First-principles data

With PBE0-D3(BJ)/SMD//B3LYP-D4, we obtain for the breaking of the germanium–germanium bond in GeH(GeH3)(OH)-GeH3 (a molecular model of germanium) by the OH⁻ anion with the N(CH3)4⁺ cation in water (reactants plus 3 explicit H2O, preformed etchant complex conc. 1 M, associative mechanism) (remark: this method missed its lab check; ωB97M-V's barriers for Ge and SiGe are far above those from measured etch rates) a Gibbs free energy barrier at 25 °C (largest rise from the reactants or any preceding minimum) of 66.3 kJ mol⁻¹ and a log10 of the reaction rate per bond in 1/s from the Eyring equation at 25 °C with the preassociated etchant complex at 1 M of 1.2.
With PBE0-D3(BJ)/SMD//B3LYP-D4, we obtain for the Si–Si bond-breaking reaction of NH4⁺/F⁻ with SiH(SiH3)(OH)-SiH3, a cluster model for silicon, in water (reactants plus 3 explicit H2O, preformed etchant complex conc. 1 M, associative mechanism) (remark: this method missed its lab check) a Gibbs free energy barrier at 25 °C (largest rise from the reactants or any preceding minimum) of 62.2 kJ mol⁻¹ and a log10 of the reaction rate per bond in 1/s from the Eyring equation at 25 °C with the preassociated etchant complex at 1 M of 1.9.
Calculations on Ge-Ge scission by HF2⁻(aq) (Ge model cluster: GeH2(GeH3)-GeH3) (6 additional explicit water molecules, 1 M etchant, direct pathway without adduct formation) with ωB97M-V/SMD//B3LYP-D4 (remark: this method missed its lab check; rough, as its top isn't a saddle; ωB97M-V's barriers for Ge and SiGe are far above those from measured etch rates) yield a Gibbs free energy barrier at 25 °C (largest rise from the reactants or any preceding minimum) of 153.0 kJ mol⁻¹, a log10(k_Eyring/s⁻¹) per bond at 25 °C with 1 mol/L etchant of -14.0 and a log_10 of the per-bond second-order Eyring rate constant (M⁻¹ s⁻¹) at 25 °C in the dilute limit of -14.0.
With ωB97M-V/SMD//B3LYP-D4, we obtain for the reaction of aqueous OH⁻ with Si(SiH3)3-Br (a cluster model of Si after halogen etching) that breaks the Si-Br bond (3 additional explicit water molecules, 1 M etchant, direct pathway without adduct formation) (remark: this method missed its lab check; rough, as its top isn't a saddle) a Gibbs free energy barrier at 25 °C (largest rise from the reactants or any preceding minimum) of 30.7 kJ mol⁻¹, a log10(k_Eyring/s⁻¹) per bond at 25 °C with 1 mol/L etchant of 7.4 and a log_10 of the per-bond second-order Eyring rate constant (M⁻¹ s⁻¹) at 25 °C in the dilute limit of 7.4.
Calculations on the aqueous cleavage of the Si-N bond of SiF3-N(CH3)SiH3 (a cluster model of SiCN) by H3PO4 (3 further explicit waters, etchant at 1 mol/L, an alternative to the lowest path found, associative path) with PBE0-D3(BJ)/SMD//B3LYP-D4 (remark: this method missed its lab check; rough, as a constrained structure stands in for a saddle; ωB97M-V's Si-N barriers are far below those from measured etch rates) yield a Gibbs free energy barrier at 25 °C (largest rise from the reactants or any preceding minimum) of 38.9 kJ mol⁻¹.
Calculations on the cleavage of the In–As bond by HF in water for the In(OH)2(H2O)-AsH2 cluster model of InAs (6 addl. explicit H2O, 1 M etchant, alt. path (not lowest found), ligand association at the metal first) with ωB97M-V/C-PCM//B3LYP-D4 (remark: this method missed its lab check; rough, as a constrained structure stands in for a saddle; the metal has fewer neighbors than in many solids, so may react far more easily than its film; the metal may hold too few waters; ωB97M-V's barriers on metals are below measured ones) yield a Gibbs free energy barrier at 25 °C (largest rise from the reactants or any preceding minimum) of 111.9 kJ mol⁻¹.
With ωB97M-V/SMD//B3LYP-D4, we obtain for Ge–Si bond oxidation in Ge(GeH3)(SiH3)(OH)-SiH3 (SiGe model cluster) by aqueous HO2⁻ (pathway other than the lowest located, oxidation via two or more elementary steps, 3 additional waters treated explicitly, 1 molar etchant) (remark: this method missed its lab check; ωB97M-V's barriers for Ge and SiGe are far above those from measured etch rates) a Gibbs free energy barrier at 25 °C (largest rise from the reactants or any preceding minimum) of 36.4 kJ mol⁻¹.
With ωB97M-V/C-PCM//B3LYP-D4, we obtain for the aqueous cleavage of the Si-O bond of SiH(CH3)2-OSiH3 (a cluster model of a silylated oxide or low-k film) by F⁻ (3 further explicit waters, etchant at 1 mol/L, associative path) (remark: this method missed its lab check) a Gibbs free energy barrier at 25 °C (largest rise from the reactants or any preceding minimum) of 68.9 kJ mol⁻¹ and a log10(k_Eyring/s⁻¹) per bond at 25 °C with 1 mol/L etchant of 0.7.
With DLPNO-CCSD(T)/CBS//B3LYP-D4 plus ωB97M-V/SMD solvation, we obtain for the reaction Si(SiH3)F2-SiH3 + OH⁻ (Si-Si cleavage, aqueous, Si cluster model) (no further explicit waters, etchant at 1 mol/L, associative path) (remark: this method missed its lab check; with so few waters the barrier may be far off) a Gibbs free energy barrier at 25 °C (largest rise from the reactants or any preceding minimum) of 32.3 kJ mol⁻¹ and a log10(k_Eyring/s⁻¹) per bond at 25 °C with 1 mol/L etchant of 7.1.
Calculations on aqueous PAA/HF oxidation of the Si-H bond, with SiH2(SiH3)-H as a cluster model of silicon (3 additional explicit water molecules, 1 M preassociated etchant, single-step oxidation) with ωB97M-V/C-PCM//B3LYP-D4 (remark: this method missed its lab check) yield a Gibbs free energy barrier at 25 °C (largest rise from the reactants or any preceding minimum) of 150.3 kJ mol⁻¹ and a log10 of the reaction rate per bond in 1/s from the Eyring equation at 25 °C with the preassociated etchant complex at 1 M of -13.5.
Calculations on the aqueous oxidation of the Si-C bond in Si(OH)F2-CH2SiH3, a cluster model of SiC or SiCO, by the HO2⁻ anion (stepwise oxidation mechanism, 3 additional explicit waters, etchant concentration 1 mol/L) with ωB97M-V/SMD//B3LYP-D4 (remark: this method missed its lab check; B3LYP-D4 and ωB97M-V disagree, so the saddle may be misplaced; probably too high, as this functional overestimates saddles with a long O-O bond) yield an activation free energy at 25 °C (largest rise from the reactants or any earlier minimum, on or off the pathway) of 121.7 kJ mol⁻¹, a log10(k_Eyring/s⁻¹) per bond at 25 °C with 1 mol/L etchant of -8.5 and a log_10 of the per-bond second-order Eyring rate constant (M⁻¹ s⁻¹) at 25 °C in the dilute limit of -2.8.
Calculations on the NH3-promoted aqueous hydrolysis of the B–O bond in the borosilicate glass model cluster BF2–OSi(OH)3 (3 extra explicit H2O, [etchant] = 1 M, associative pathway) with LC-ωPBE-D3(BJ)/SMD//B3LYP-D4 (remark: this method missed its lab check; rough, as its top isn't a saddle) yield a Gibbs free energy barrier at 25 °C (largest rise from the reactants or any preceding minimum) of 87.1 kJ mol⁻¹ and a log10(k_Eyring/s⁻¹) per bond at 25 °C with 1 mol/L etchant of -2.5.